We ran PBEsol on a thin (111)-oriented layer of RhMn₃ (about 8 Å thick, with Fe for the outermost Mn) (remark: doubtful) and found that its work function φ is 5.1 eV.
When a thin (100)-oriented layer of Mo₆WTa₂ (about 12 Å thick (on the ordered crystal's own axes)) is calculated with r²SCAN, the work function φ is 3.9 eV.
When the (100) surface of MgIrP (space group Pnma) (12.7 Å film) is calculated with HSE06, the work function φ is 4.4 eV.
When the (110) surface plane of tetragonal NbHf₂CN₂ (space group No. 107) (11.2 Å film) is calculated with r2SCAN+D3(BJ)-ATM+SOC, the work function φ is 2.7 eV.
When the (010) surface plane of orthorhombic Cu₂SiSeTe₂ (space group No. 36) (7.0 Å film) is calculated with PBEsol, the work function φ is 4.7 eV.
When the (110) surface plane of tetragonal CuY₃ (space group No. 123) (12.2 Å film) is calculated with PBEsol, the work function φ is 3.0 eV.
We ran PBEsol on the (111) surface plane of cubic Pt₃Mg (space group No. 221) (4.5 Å film) and found that its work function φ is 4.9 eV.
We ran r²SCAN on a thin (100)-oriented layer of ZnAu₅Sr (about 11 Å thick) and found that its work function φ is 4.5 eV.
When the (101) surface plane of tetragonal Sc₂Ge (space group No. 129) (10.6 Å film) is calculated with v2-sregTM, the work function φ is 2.7 eV.
When the (112̄0) surface plane of hexagonal SnIn (space group No. 187) (4.9 Å film) is calculated with PBEsol (remark: doubtful: the cells may differ in a second way, such as a distortion that only some of them made, so their differences needn't come from the stated change), the work function φ is 4.0 eV.
We ran vdW-DF3-opt2 on the (112̄0) surface plane of rhombohedral InZnPtBa (space group No. 160) (6.7 Å film) and found that its work function φ is 3.1 eV.
We ran v2-sregTM on the (100) surface plane of monoclinic Ir₂Sr₂Si (space group No. 15) (9.6 Å film) and found that its work function φ is 2.9 eV.
When the (010) surface plane of monoclinic GaAu₂Mg₃Ca₂ (space group No. 8) (8.7 Å film) is calculated with r²SCAN, the work function φ is 3.4 eV.
We ran PBEsol on As substituting for Te (next to 3 Hf) in a sheet of Hf2TiSe2Te4 (1 in 12) and found that its work function φ is 5.1 eV.
We ran HSE06 on a thin (001)-oriented layer of Ni₄Pt₅ (about 8 Å thick ({210} on the underlying cubic axes)) (remark: doubtful) and found that its work function φ is 4.8 eV.
When the (110) surface of Hf8C2N3 (space group C2/m) (11.0 Å film) is calculated with TM, the work function φ is 3.2 eV.